the (10-2) GdSO$_{5}$H surface [P2$_{1}$/c] (O-terminated, with O and H beneath, from the bulk band edges) was studied in HSE06, where its VBM depth below vacuum equals 8.75 eV. Within r2SCAN, the (110) Pd$_{5}$Y$_{3}$ surface [Cmcm] (Pd-terminated, with Pd and 2 Y beneath) is found to have an E$_{vac}$ − E$_{F}$ of 3.55 eV.